Calculated properties

- third saddle point along the reaction coordinate for Si–N cleavage by OH⁻ in water (SiCN modeled as a SiF3-NHSi(CH3)3 cluster), 3 further explicit waters, etchant at 1 mol/L, associative path; at this point: H transfer: ωB97M-V/SMD//B3LYP-D4 Si-N WBO (bond to leaving group) 0.43, IAO charge on the central Si atom 1.96 e, IAO charge on the leaving N -0.94 e
- Si(100)(2×1)-Cl, one Cl atop each dimer atom, etch step Cl(g) → Cl (on its neighbour Si), with none of the surface's bonds parted (the first reaction of Cl• near the Si-Si back bond of (*O)(*Si)(*SiCl)SiCl; O inserted in one of its back bonds), 1.18 nm² supercell: RPBE//r2SCAN+rVV10 (remark: r2SCAN+rVV10 missed its lab check on barriers; a structure isn't fully relaxed; another bond may react more easily; its electronic state is in doubt; semilocal DFT tends to lower or remove radicals' barriers; the etchant has already bound at the start; the path was followed in a higher electronic state; the saddle covers only part of the step; the saddle may be that of another motion) reverse activation energy 0.06 eV
- (01-12) surface of α-AlF3 at its hexacoordinate site, reaction Al(CH3CN)* + CH3CN(g) → Al(CH3CN)2* at a top Al atom (originally bonded to 6 F), 1.92 nm² supercell: RPBE//r2SCAN+rVV10 (remark: not checked against measurements; a state may be metastable) ligand uptake energy (negative = exothermic) 0.33 eV
- bare Mo(110), Ta atom (bonded to 4 N, and to Mo of the surface) of intact adsorbed Ta(NtBu)(NEt2)3, coverage 0.65 per nm²: RPBE ΔSCF on r2SCAN+rVV10 geometries (remark: its lab check passed, but had no case like this; its calibration, in a metal, may not carry over; less sure for a transition metal in a compound) E_B(Ta 4f7/2) (E_F = 0, calibrated to one experimental line) 23.24 eV
- clean Al(111), reaction AlMe2* → AlMe* + Me* (further dissociation; following AlMe3 → AlMe2* + Me*; the grafted Al is bonded to two Al of the surface), 1.10 nm² supercell: transition-state theory on rev-vdW-DF2//r2SCAN+rVV10 (remark: not checked against measurements) log10 of the rate coefficient for crossing the barrier, in s⁻¹, at 100 °C 7.8, log10 of the rate coefficient for crossing the barrier, in s⁻¹, at 200 °C 8.6, log10 of the rate coefficient for crossing the barrier, in s⁻¹, at 300 °C 9.2, log10 of the rate coefficient for crossing the barrier, in s⁻¹, at 400 °C 9.5
- reaction RhCp(CO)2* → Rh(CO)2* + (Cp)* on Rh(111) precovered with 7.6 CO per nm², supercell area of 1.57 nm²: harmonic transition-state theory on r2SCAN+rVV10//rev-vdW-DF2 (remark: the same calculation in rev-vdW-DF2 missed its lab check on clean surfaces' barriers; DFT didn't follow the whole path; the slab's lower magnetic state isn't used; may be too fast, as any rise to the separated fragments isn't counted) log10 k_fwd (s⁻¹) at 200 °C -1.7, log10 k_fwd (s⁻¹) at 300 °C 0.7, log10 k_fwd (s⁻¹) at 400 °C 2.5, log10 of the probability of reaction per impinging gas molecule at 300 °C, provided the layer does not block it 0.0
- bare SnO2(110) in the rutile structure, ordered monolayer of the alcohol C12H26O (R-OH → RO* + H*, R = dodecyl, H* on a surface anion): rev-vdW-DF2 (remark: this kind of calculation missed its lab check; sensitive to the slab's thickness; at one density or more, protons moved, so the layer isn't quite the equation's product) grafting density giving the lowest per-molecule energy (of 2.33, 3.11 and 4.66) 2.33 molecules/nm²
- monoclinic ZrO2 in P21/c, no. 14, substitutional F impurity at the O site next to a substitutional Hf impurity at the Zr site, charge 0, spin 1/2, on the O site with 3 Zr at a mean 2.09 Å, about C1 symmetry, nucleus: Zr with 7 O at 2.04 to 2.28 Å, 3.37 Å from the atom with the most spin: r2SCAN on HSE06 geometries (remark: hardly checked against measurements for such a metal; the orbital term is left out, and may be large; the isotropic part lacks core polarization; in a test radical the isotropic part was over 25% off the all-electron value) ⁹¹Zr anisotropic hyperfine coupling constant b (A∥ = a + 2b) -1.33 MHz
- non-crystalline In–Ga–Zn oxide with [In]:[Ga]:[Zn] = 4:2:3, In atom (with a share of the trapped electrons; neighbours O at 2.15, 2.16 and 2.20 Å; nearest metal In at 2.88 Å; 2.01 Å from the defect) at an O vacancy with one H 2.8 Å away (charge -1; as H on metal; the missing O was bonded to 3 In; the metals nearest to the vacant site are In at 1.9 Å, In at 2.0 Å, In at 2.5 Å, In at 3.1 Å and In at 3.2 Å): LAK ΔSCF on r2SCAN geometries (remark: not checked against measurements; a learned potential made the glass; metals trap two of the electrons, and in HSE06 such forms are almost never as stable as charge +1; without the cell's charged background, about 0.2 eV higher per unit of positive charge) In 3d core-level binding energy shift relative to the In average in the defect-free film -0.27 eV
- decomposition of Si3H8* to SiH3SiHSiH3* + H* over silicon-terminated NbSi2(10-12) with preadsorbed iodine (5.2 atoms/nm²), supercell area of 1.53 nm²: optB88-vdW//rev-vdW-DF2 (remark: the same calculation in rev-vdW-DF2 missed its lab check on clean surfaces' barriers; the layer rearranges into a higher form than its reference, and a lower one may exist; it binds differently on the clean surface) ΔE_a,app (covered − clean), with gas-phase reference states 0.71 eV
- clean Ir(111), ordered monolayer of C6H6O (R-OH → RO* + ½ H2, R = phenyl), 5.24 molecules/nm², 2 per cell: BEEF-vdW on rev-vdW-DF2 geometries (remark: not checked against measurements) bare-surface work function Φ_0 5.71 eV
- cubic Y2O3, substitutional Si impurity at the Y site next to a native O interstitial, C1 geometry, q = +1: HSE06 at r2SCAN's lattice interatomic distance d_Si–O from the defect Si, averaged over 3 adjacent O atoms 1.644 Å, O–O bond length at the defect 1.436 Å
- zinc-blende GaP, substitutional Cl impurity at the P site, total magnetization (μB): 1 for q = +1, 0 for q = 0: DFT (r2SCAN) (remark: one charge is never the lowest (negative U); such energies were too low in their lab check) vertical photoluminescence energy for electron capture at charge +1 0.19 eV, vertical absorption energy for exciting a valence band electron to the defect at charge +1 1.66 eV
- cubic InP in F-43m, no. 216, substitutional Ge impurity at the P site, charge 0, spin 1/2, about C1 symmetry, nucleus: P with 4 In at 2.55 to 2.58 Å, 4.13 Å from the atom with the most spin: r2SCAN on HSE06 geometries (remark: sensitive to the k-mesh; the isotropic part lacks core polarization) ³¹P isotropic hyperfine interaction a_iso 26.1 MHz, b(³¹P) (A∥ = a + 2b) 15.7 MHz
- Ru at the Σ13 (510)[001] symmetric tilt grain boundary in fcc Cu, substituting for Cu, 1.02 solute atoms per nm²: PBEsol + Landauer transport (remark: the same calculation in r2SCAN missed its lab check on pure metals' clean boundaries; what a magnetic solute adds depends strongly on the functional; the functionals differ on the solute's moment; may not be converged; its magnetic state is unsure) Δγ_GB (specific resistance change from the clean GB) 0.15 fΩ m², area-normalized resistance 0.261 fΩ m², electron reflection coefficient R (mean) 22.8 %, conductance per area from the Landauer formula 0.8739 ×10¹⁵ S/m²
- RhSi in Pnma, Br migration by the interstitial mechanism, at rest Br takes a site of Si and pushes that atom out, at the highest saddle for diffusion along [010], Br next to 2 Rh and 3 Si, host Si displaced off the lattice sites: DFT (r2SCAN) (remark: rough, from a coarse k-mesh) relaxation volume 29.7 Å3
- single Mg_Si substitution 5.4 Å below the Si-terminated (021) surface of C49-TiSi2, a<c<b cell choice: rev-vdW-DF2 (remark: this method missed its lab check on pure metals; the real surface would probably be partly covered by its own adatoms) substitution energy of Mg for Si relative to bulk Mg and bulk Si 1.28 eV
- a single Ru adatom on monolayer h-BN under 3% of biaxial tension: transition-state theory on rev-vdW-DF2 with r2SCAN+rVV10's prefactor (remark: the same calculation in r2SCAN+rVV10 missed its lab check on barriers) hopping rate per path in the easiest direction at 25 °C 200000 s⁻¹, hopping rate per path in the easiest direction at 100 °C 5.5e+06 s⁻¹, hopping rate per path in the easiest direction at 250 °C 2.5e+08 s⁻¹, hopping rate per path in the easiest direction at 400 °C 2e+09 s⁻¹
- reaction Rh(CH2CHCH2)3(g) + AlH(CH3)2(g) → RhAl(s) + 11/3 CH3CHCH2(g): rev-vdW-DF2 (remark: this method missed its lab check, putting depositions too far uphill) E_elec(products) − E_elec(reactants) -3.98 eV, ΔG_rxn (200 °C, each gas at 1 bar) -5.10 eV, ΔG_rxn (300 °C, each gas at 1 bar) -5.35 eV, ΔG_rxn (400 °C, each gas at 1 bar) -5.60 eV
- reaction N2H4* → 2 NH2* on Ru(0001) precovered with 1.3 dmbd per nm², 1.59 nm² cell, dmbd: 2,3-dimethylbutadiene: r2SCAN+rVV10//rev-vdW-DF2 (remark: the same calculation in rev-vdW-DF2 missed its lab check on clean surfaces' barriers; any barrier to entering the layer is left out) transition-state energy referenced to the vapor-phase reactant -1.15 eV
- indium gallium oxide (amorphous, 1 In per 1 Ga), O atom (bonded to 3 Ga; to 1 In and 3 Ga without the defect; 1.82 Å from the defect) at an O vacancy (charge +2; the missing O was bonded to 2 In and 2 Ga; nearest metals Ga at 2.0 Å, Ga at 2.1 Å, In at 2.4 Å, In at 2.5 Å and Ga at 3.2 Å): DFT (r2SCAN) (remark: not checked against measurements; a learned potential made the glass; without the cell's charged background, about 0.2 eV higher per unit of positive charge; with the core hole its sign may differ) O 1s XPS binding energy shift (initial-state approximation) referenced to the mean of all O sites in the defect-free film 0.33 eV, initial-state contribution to the O 1s binding energy shift, referenced to the same atom with no defect present -0.10 eV
- Cl loss from adsorbed CoCl2 to give CoCl* and Cl* on the Co/Si termination of CoSi(100) after preadsorption of 3.4 N(CH3)2/nm², supercell area of 1.17 nm²: harmonic transition-state theory on r2SCAN+rVV10//rev-vdW-DF2 (remark: the same calculation in rev-vdW-DF2 missed its lab check on clean surfaces' barriers; the energy of spin polarization is rev-vdW-DF2's; the slab's lower magnetic state isn't used) log10 k_fwd (s⁻¹) at 200 °C 6.8, log10 k_fwd (s⁻¹) at 300 °C 7.9, log10 k_fwd (s⁻¹) at 400 °C 8.6, log10 of the reverse reaction rate per site in s⁻¹ at unit coverages and 300 °C 2.8, log10 of the probability of reaction per impinging gas molecule at 300 °C, provided the layer does not block it 0.0
- hafnon (HfSiO4), substitutional Fe impurity at the Hf site, total magnetization (μB): 6 for q = 0, 5 for q = -1: hybrid DFT (HSE06) (remark: the spin is unsure; such values missed their lab check) ħω_eff, charge state q = 0, along the 0/-1 configuration coordinate 29 meV, energy released on relaxing charge state -1 from the equilibrium geometry of charge state 0 to its own 1.37 eV, Huang–Rhys factor in charge state -1, starting from the geometry of charge state 0 37, ħω_eff, charge state q = -1, along the 0/-1 configuration coordinate 31 meV, emission bandwidth at 0 K for electron capture by a center of charge 0 0.59 eV
- amorphous In2O3, O atom (bonded to 4 In; 3.13 Å from the defect) at interstitial H (charge -1; as a hydroxyl; nearest metals In at 2.3 Å, In at 2.6 Å, In at 2.7 Å, In at 2.9 Å and In at 3.0 Å): LAK on r2SCAN geometries (remark: such values missed their lab check; a learned potential made the glass; metals trap two of the electrons, and in HSE06 such forms are almost never as stable as charge +1; includes a lasting rearrangement of the glass) electric quadrupole coupling constant C_Q of the O-17 nucleus 2.96 MHz